Computed values

Q: What does HISS give for a vacancy of Al in θ-Al2O3 (C2/m) (on the Al site with 4 O neighbours at a mean 1.77 Å, net spin 2 μB at charge -1 and 1 μB at charge -2, in a metastable form at charge -2) (remark: such values missed their lab check)?
A: The luminescence band width at 0 K for capture of an electron by the defect with charge -1 is 0.80 eV and the photoluminescence linewidth at 0 K for recombination of a valence-band hole with the defect in charge state -2 is 0.80 eV.

Q: What does r2SCAN give for the W interstitial in zinc blende GaAs (net magnetization 1 μB (q = +1), 0 μB (q = 0)) (remark: such values missed their lab check)?
A: The photoluminescence linewidth at 0 K for recombination of a valence-band hole with the defect in charge state 0 is 0.11 eV.

Q: What does r2SCAN give for the H–C complex (H<sub>i</sub>–C<sub>O</sub>) in HfZrO<sub>4</sub> (Pc, monoclinic) (at an O site coordinated by 2 Hf and 1 Zr (mean distance 2.11 Å), magnetic moment 1 μB in charge state +2 and 0 μB in charge state +1, metastable configuration in charge state +1) (remark: it has rearranged away from the named sites; one charge is never the lowest (negative U); such values missed their lab check)?
A: The luminescence band width at 0 K for capture of an electron by the defect with charge +2 is 0.54 eV.

Q: What does r2SCAN give for the vacancy–Sc complex (V<sub>O</sub>–Sc<sub>Hf</sub>) in monoclinic HfO<sub>2</sub> (O site with 3 Hf ligands, mean bond length 2.08 Å, net spin moment 0 μB when the charge is +1 and 1 μB when it is 0, metastable geometry at charge 0) (remark: the host also self-traps holes; such values missed their lab check)?
A: The photoluminescence linewidth at 0 K for recombination of a valence-band hole with the defect in charge state 0 is 0.52 eV.

Task: estimate the DD-r2SCAN result for the H interstitial in C-type Y<sub>2</sub>O<sub>3</sub> (overall spin moment 1 μB when the defect charge is 0, 0 μB when it is -1, metastable arrangement when it is 0) (remark: one charge is never the lowest (negative U); such values missed their lab check).
Answer: luminescence band width at 0 K for capture of an electron by the defect with charge 0 0.61 eV

Q: What does HSE06 give for the vacancy–Al complex (V<sub>Ga</sub>–Al<sub>Ga</sub>) in alpha-GaN (net magnetization 1 μB (q = -2), 0 μB (q = -3)) (remark: such values missed their lab check)?
A: The photoluminescence linewidth at 0 K for recombination of a valence-band hole with the defect in charge state -3 is 0.37 eV.